Computed values

[r2SCAN's bands fitted to HSE06's (with spin-orbit coupling)] KYTe2 (space group R-3m, #166), temperature: 600, bands: hse06, doping: 20: band gap of the bands used, in HSE06 with spin-orbit coupling, negative for an overlap = 1.66 eV
[r2SCAN+rVV10] ThNF (space group R-3m, #166): net magnetic moment = 0.00 μB/atom